(100)-oriented AlCo$_{3}$Si$_{5}$ surface [C2/c], 11.4 Å thick layer by HSEsol (remark: doubtful: it includes the strain energy of another functional's geometry) => surface energy 2.11 J/m²
(10$\bar{1}$0)-oriented Cu$_{7}$Ni$_{2}$ surface [P$\bar{3}$1m], 11.2 Å thick layer by EAM (force field) => surface energy 2.43 J/m²
(11$\bar{2}$0)-oriented Pb$_{2}$SeTe surface [R3m], 8.7 Å thick layer by r²SCAN => surface energy 0.29 J/m²
MgAs2O6 [P-31m], (11-20) surface, 9.6 Å film by PBEsol+D3(BJ) (remark: doubtful: it includes the strain energy of another functional's geometry) => surface energy 1.68 J/m²
(010)-oriented Sn$_{2}$Ag$_{4}$Ba$_{3}$ surface [C2/m], 4.8 Å thick layer by r²SCAN => surface energy 0.64 J/m²
Fe5Pt4Pd [P4/mmm], (110) surface, 7.6 Å film by LDA (remark: doubtful: it includes the strain energy of another functional's geometry) => surface energy 2.93 J/m²
(010)-oriented Sn$_{2}$Ag$_{2}$Ba$_{3}$ surface [C2/m], 9.9 Å thick layer by HSE06 (remark: doubtful: it includes the strain energy of another functional's geometry) => surface energy 0.58 J/m²
MgSn4Te5 [R-3m], (11-20) surface, 8.8 Å film by r²SCAN => surface energy 0.19 J/m²
(11$\bar{2}$0)-oriented Sc$_{3}$La$_{2}$ surface [R$\bar{3}$m], 6.8 Å thick layer by HSE06 (remark: doubtful: it includes the strain energy of another functional's geometry) => surface energy 1.02 J/m²
(110)-oriented InNiCoHf surface [F$\bar{4}$3m], 4.4 Å thick layer by PET-OMat-S (machine-learned potential) => surface energy 1.43 J/m²
(100)-oriented Ir$_{4}$In$_{2}$EuGe$_{4}$ surface [I$\bar{4}$2m], 10.4 Å thick layer by PBEsol => surface energy 2.00 J/m²
(010)-oriented Cu$_{4}$Au surface [Immm], 5.3 Å thick layer by r2SCAN+D4 => surface energy 1.83 J/m² [lab value: Cu0.8Au0.2 (alloy): mean surface energy = 1.16 J/m² (1123 K)]
(010)-oriented Cu$_{5}$PtSc$_{6}$ surface [Cmmm], 13.6 Å thick layer by r²SCAN => surface energy 1.44 J/m²
(110)-oriented LaMg$_{5}$Ba$_{4}$ surface [P4/mmm], 5.9 Å thick layer by HSE06 (remark: doubtful: it includes the strain energy of another functional's geometry) => surface energy 0.46 J/m²
(110)-oriented PdRh$_{2}$Ti$_{3}$ surface [P4/mmm], 8.2 Å thick layer by rMS-RPBEl (remark: doubtful: it includes the strain energy of another functional's geometry) => surface energy 1.86 J/m²
(100)-oriented GeSiC$_{2}$ surface [Ama2], 13.2 Å thick layer by rMS-RPBEl (remark: doubtful: it includes the strain energy of another functional's geometry) => surface energy -0.29 J/m²
Ba6Au2Al [Fmmm], (100) surface, 5.7 Å film by r²SCAN => surface energy 0.39 J/m²
(11$\bar{2}$0)-oriented AlCu$_{2}$Ni surface [R3m], 6.5 Å thick layer by EAM (force field) => surface energy 1.57 J/m²
(100)-oriented SnPt$_{2}$MgSr surface [I$\bar{4}$m2], 6.5 Å thick layer by r²SCAN => surface energy 1.01 J/m²
PtGeS [Pca21], (100) surface, 8.8 Å film by MACE-MPA-0 (machine-learned potential) => surface energy 0.84 J/m²
LaPdIn2 [Cmcm], (001) surface, 14.9 Å film by r²SCAN => surface energy 1.06 J/m²
SrAgBiSe3 [P21/m], (010) surface, 4.2 Å film by r2SCAN+D3(BJ) => surface energy 0.55 J/m²
(001)-oriented Sn$_{3}$GaSc$_{2}$ surface [I4$_{1}$/amd], 15.1 Å thick layer by HSE06 (remark: doubtful: it includes the strain energy of another functional's geometry) => surface energy 0.94 J/m²
(11$\bar{2}$0)-oriented NiMg$_{2}$O$_{3}$ surface [P$\bar{3}$m1], 6.0 Å thick layer by HSE06 => surface energy 2.22 J/m²
SrCoNiP2 [I-4m2], (100) surface, 7.6 Å film by MACE-MPA-0 (machine-learned potential) => surface energy 1.10 J/m²
(100)-oriented Cu$_{5}$Co$_{2}$ surface [Immm], 3.7 Å thick layer by LDA (remark: doubtful: it includes the strain energy of another functional's geometry) => surface energy 2.75 J/m²
Hf2Ni4ZnAl [P-3m1], (10-10) surface, 3.5 Å film by PBEsol => surface energy 2.71 J/m²
(10$\bar{1}$0)-oriented SnTiZr surface [P$\bar{6}$2m], 12.9 Å thick layer by LDA (remark: doubtful: it includes the strain energy of another functional's geometry) => surface energy 2.24 J/m²
Ca2CdAs2 [Cmc21], (110) surface, 12.4 Å film by GAM (remark: doubtful: it includes the strain energy of another functional's geometry) => surface energy 0.73 J/m²
(010)-oriented RuLaSi$_{2}$ surface [P2$_{1}$/m], 6.1 Å thick layer by PBEsol => surface energy 1.62 J/m²
(11$\bar{2}$0)-oriented Ir$_{2}$Fe surface [P$\bar{3}$m1], 6.7 Å thick layer by PBEsol => surface energy 3.13 J/m²
(010)-oriented SnPbSSe surface [P2$_{1}$/m], 4.2 Å thick layer by HSE06 => surface energy 0.12 J/m²